Calculated properties

Calculations on Ti2Si3C5 (No. 119) with PBEsol+DMFT yield a long-time d-shell moment in the paramagnet (maximum over sites) of 0.047 Bohr magnetons and a largest instantaneous d-shell moment m_inst of 1.462 Bohr magnetons.
Calculations on Nb4GaC2 (No. 166) (-1% uniaxial strain along [11-20]) with PBEsol+DMFT yield a long-time d-shell moment in the paramagnet (maximum over sites) of 0.100 Bohr magnetons, a largest instantaneous d-shell moment m_inst of 1.697 Bohr magnetons and a quasiparticle mass enhancement of 1.086.
With PBEsol+DMFT, we obtain for MnFe3Ni12 (P4/mmm) a long-time d-shell moment in the paramagnet (maximum over sites) of 3.433 Bohr magnetons and a largest instantaneous d-shell moment m_inst of 3.616 Bohr magnetons.
With PBEsol+DMFT, we obtain for Zr3TiC2Sn2 (No. 156) a long-time d-shell moment in the paramagnet (maximum over sites) of 0.085 Bohr magnetons, a largest instantaneous d-shell moment m_inst of 1.560 Bohr magnetons and a quasiparticle mass enhancement of 1.036.
Calculations on CaFeAs2O6 (No. 146) with PBEsol+DMFT yield a long-time d-shell moment in the paramagnet (maximum over sites) of 4.690 Bohr magnetons and a largest instantaneous d-shell moment m_inst of 4.720 Bohr magnetons.
Calculations on B2 VRu (Pm-3m) with PBEsol+DMFT yield a long-time d-shell moment in the paramagnet (maximum over sites) of 0.454 Bohr magnetons, a largest instantaneous d-shell moment m_inst of 1.889 Bohr magnetons and a quasiparticle mass enhancement of 1.383.
With PBEsol+DMFT, we obtain for Mn4HgGaC2 (No. 187) a long-time d-shell moment in the paramagnet (maximum over sites) of 2.119 Bohr magnetons and a largest instantaneous d-shell moment m_inst of 2.722 Bohr magnetons.
Calculations on Ru2PtNiN (No. 123) (at 10 GPa) with PBEsol+DMFT yield a long-time d-shell moment in the paramagnet (maximum over sites) of 0.214 Bohr magnetons, a largest instantaneous d-shell moment m_inst of 1.589 Bohr magnetons and a quasiparticle mass enhancement of 1.358.
With PBEsol+DMFT, we obtain for Ba3Nb2SnO9 (No. 164) (-1% biaxial strain in the (10-10) plane) a long-time d-shell moment in the paramagnet (maximum over sites) of 0.392 Bohr magnetons, a largest instantaneous d-shell moment m_inst of 1.499 Bohr magnetons and a quasiparticle mass enhancement of 1.408.
With PBEsol+DMFT, we obtain for Ti6IrCo (No. 139) (+4.5% shear strain between [110] and [001]) a long-time d-shell moment in the paramagnet (maximum over sites) of 0.507 Bohr magnetons, a largest instantaneous d-shell moment m_inst of 1.673 Bohr magnetons and a quasiparticle mass enhancement of 1.349.
With PBEsol+DMFT, we obtain for Ca3PtPd8 (R-3m) a long-time d-shell moment in the paramagnet (maximum over sites) of 0.049 Bohr magnetons, a largest instantaneous d-shell moment m_inst of 0.597 Bohr magnetons and a quasiparticle mass enhancement of 1.039.
Calculations on Zr4CrN5 (No. 166) (+1.2% uniaxial strain along [0001]) with PBEsol+DMFT yield a long-time d-shell moment in the paramagnet (maximum over sites) of 2.099 Bohr magnetons and a largest instantaneous d-shell moment m_inst of 2.556 Bohr magnetons.
Calculations on PtMn7 (No. 187) with PBEsol+DMFT yield a long-time d-shell moment in the paramagnet (maximum over sites) of 0.702 Bohr magnetons, a largest instantaneous d-shell moment m_inst of 2.204 Bohr magnetons and a quasiparticle mass enhancement of 1.602.
With PBEsol+DMFT, we obtain for FeIr3 (No. 194) (on the lattice of WIr3) a long-time d-shell moment in the paramagnet (maximum over sites) of 1.604 Bohr magnetons, a largest instantaneous d-shell moment m_inst of 2.353 Bohr magnetons and a quasiparticle mass enhancement of 1.964.
Calculations on Ta2HfVC3 (No. 8) with PBEsol+DMFT yield a long-time d-shell moment in the paramagnet (maximum over sites) of 0.207 Bohr magnetons, a largest instantaneous d-shell moment m_inst of 1.798 Bohr magnetons and a quasiparticle mass enhancement of 1.147.
Calculations on TiNb2Mn3 (No. 123) (+3.6% uniaxial strain along [001], other dimensions held) with PBEsol+DMFT yield a long-time d-shell moment in the paramagnet (maximum over sites) of 0.307 Bohr magnetons, a largest instantaneous d-shell moment m_inst of 1.935 Bohr magnetons and a quasiparticle mass enhancement of 1.398.
With PBEsol+DMFT, we obtain for Ni2BC (P21/m) a long-time d-shell moment in the paramagnet (maximum over sites) of 0.058 Bohr magnetons, a largest instantaneous d-shell moment m_inst of 1.044 Bohr magnetons and a quasiparticle mass enhancement of 1.237.
Calculations on FeRhPt (No. 107) (+1.2% shear strain between [001] and [100]) with PBEsol+DMFT (remark: not the ground state) yield a long-time d-shell moment in the paramagnet (maximum over sites) of 2.238 Bohr magnetons and a largest instantaneous d-shell moment m_inst of 2.635 Bohr magnetons.
With PBEsol+DMFT, we obtain for Cd4Cu2S5O (No. 12) (at 7.5 GPa) a long-time d-shell moment in the paramagnet (maximum over sites) of 0.024 Bohr magnetons, a largest instantaneous d-shell moment m_inst of 0.544 Bohr magnetons and a quasiparticle mass enhancement of 1.024.
With PBEsol+DMFT, we obtain for TiPt6Ge6 (No. 191) a long-time d-shell moment in the paramagnet (maximum over sites) of 0.819 Bohr magnetons, a largest instantaneous d-shell moment m_inst of 1.775 Bohr magnetons and a quasiparticle mass enhancement of 1.372.
With PBEsol+DMFT, we obtain for V3Mn4Ga (No. 47) a long-time d-shell moment in the paramagnet (maximum over sites) of 0.600 Bohr magnetons, a largest instantaneous d-shell moment m_inst of 1.994 Bohr magnetons and a quasiparticle mass enhancement of 1.508.
Calculations on Ni2Mo3O8 (P63mc) (+2% uniaxial strain along [0001]) with PBEsol+DMFT (remark: doubtful: a label or description may not fit the structure that was computed) yield a long-time d-shell moment in the paramagnet (maximum over sites) of 1.875 Bohr magnetons and a largest instantaneous d-shell moment m_inst of 1.924 Bohr magnetons.
With PBEsol+DMFT, we obtain for V2IrNi2Si4 (No. 156) (+2% uniaxial strain along [0001]) a long-time d-shell moment in the paramagnet (maximum over sites) of 0.811 Bohr magnetons, a largest instantaneous d-shell moment m_inst of 2.105 Bohr magnetons and a quasiparticle mass enhancement of 1.551.
With PBEsol+DMFT, we obtain for ZrTaNb6 (Amm2) (+3.6% shear strain between [001] and [010]) a long-time d-shell moment in the paramagnet (maximum over sites) of 0.179 Bohr magnetons, a largest instantaneous d-shell moment m_inst of 1.756 Bohr magnetons and a quasiparticle mass enhancement of 1.098.
With PBEsol+DMFT, we obtain for LuNi2Ge2 (No. 139) a long-time d-shell moment in the paramagnet (maximum over sites) of 0.080 Bohr magnetons, a largest instantaneous d-shell moment m_inst of 0.986 Bohr magnetons and a quasiparticle mass enhancement of 1.206.
Calculations on MgRh4Al3 (Cmmm) with PBEsol+DMFT yield a long-time d-shell moment in the paramagnet (maximum over sites) of 0.022 Bohr magnetons, a largest instantaneous d-shell moment m_inst of 1.089 Bohr magnetons and a quasiparticle mass enhancement of 1.077.
Calculations on Co5Si (No. 189) with PBEsol+DMFT yield a long-time d-shell moment in the paramagnet (maximum over sites) of 0.504 Bohr magnetons, a largest instantaneous d-shell moment m_inst of 1.500 Bohr magnetons and a quasiparticle mass enhancement of 1.806.
With PBEsol+DMFT, we obtain for C6H18Cr2N12 (R-3) (at 4 GPa) a long-time d-shell moment in the paramagnet (maximum over sites) of 3.099 Bohr magnetons and a largest instantaneous d-shell moment m_inst of 3.264 Bohr magnetons.
Calculations on Sr2Co3O5 (No. 65) with PBEsol+DMFT yield a long-time d-shell moment in the paramagnet (maximum over sites) of 2.841 Bohr magnetons and a largest instantaneous d-shell moment m_inst of 2.886 Bohr magnetons.
Calculations on Fe4Pd4Ni5 (No. 87) with PBEsol+DMFT yield a long-time d-shell moment in the paramagnet (maximum over sites) of 2.694 Bohr magnetons and a largest instantaneous d-shell moment m_inst of 2.866 Bohr magnetons.
Calculations on FePt2Ni (No. 123) (+4.5% shear strain between [110] and [001]) with PBEsol+DMFT yield a long-time d-shell moment in the paramagnet (maximum over sites) of 2.818 Bohr magnetons and a largest instantaneous d-shell moment m_inst of 2.981 Bohr magnetons.
With PBEsol+DMFT, we obtain for CoAl3 (No. 194) (+0.75% uniaxial strain along [0001]) a long-time d-shell moment in the paramagnet (maximum over sites) of 0.021 Bohr magnetons, a largest instantaneous d-shell moment m_inst of 1.312 Bohr magnetons and a quasiparticle mass enhancement of 1.116.